Simulation summary

Cd2SeBr2 in I-4m2 was studied in HSE06+D3, where its net magnetic moment μ equals 0.00 μ_B/atom.
Within r2SCAN meta-GGA, orthorhombic CuHSr in #63 is found to have a formation enthalpy of -0.23 eV atom⁻¹.
Ca3Ir2PtSn3 in P-62m was studied in r2SCAN meta-GGA, where its volume equals 21.6 Å³ per atom.
tetragonal Ca2Sr in #139 was studied in r2SCAN meta-GGA (remark: the magnetic order is undecided), where its absolute DOS spin polarization at EF equals 6 % and its energy change from FM to the most stable non-FM ordering equals 0.0 meV per magnetic atom.
Within r2SCAN with spin-orbit coupling, hexagonal LiRbTe in #194 is found to have a r2SCAN spin splitting at the conduction band minimum of 0.000 meV, a r²SCAN spin-splitting energy ΔE at the VBM of 0.000 meV, a coefficient of the k-linear term in the conduction-band-edge spin splitting calculated with r2SCAN of 0.00 eV Å, a r2SCAN k-linear spin-splitting coefficient at the VBM of 0.00 eV Å and a valley splitting Δv of the valence band edge at the r²SCAN level of 0.000 meV.
TeI in C2/m was studied in r2SCAN+rVV10, where its formation enthalpy equals -0.05 eV atom⁻¹. Experimentally, TeI (α, P-1) has a formation enthalpy of -0.041 eV/atom (298.15 K, e.m.f.).
cubic MnMo7 in #229 was studied in r2SCAN meta-GGA, where its largest local moment equals 3.22 μ_B, its μ_0M_s equals 0.22 T, its absolute DOS spin polarization at EF equals 2 % and its energy change from FM to the most stable non-FM ordering equals 147 meV per magnetic atom.
AcCuSi3 in I4mm was studied in GGA-PBEsol, where its volume equals 18.2 Å³ per atom.